CaO3Sn2 (#62) was studied in r²SCAN, where its phononic thermal conductivity κ_ph parallel to the crystallographic a axis at 300 K from the BTE at the r2SCAN level equals 2.70 W/mK, its lattice contribution to the thermal conductivity along b at 300 K (Boltzmann transport, r2SCAN meta-GGA) equals 7.51 W/mK, its lattice contribution to the c-axis thermal conductivity at 300 K from Boltzmann transport theory at the r2SCAN level equals 2.88 W/mK, its phonon mean free path at 50% cumulative lattice thermal conductivity at 300 K (BTE, r2SCAN) equals 31.2 nm, its average lattice thermal conductivity κ_L at 300 K without isotope scattering (Boltzmann transport equation, r2SCAN) equals 4.43 W/mK and its relative weight of four-phonon processes in the scattering of heat-conducting phonons at 300 K (r2SCAN Boltzmann transport) equals 5.6 %. Within r2SCAN+DMFT at 1500 K with a fixed double counting, Co (Fm-3m) (double counting: fixed, bands: r2scan, kelvin: 1500) is found to have a resistivity change with the assumed scattering rate scaled by 0.1 of 51 %.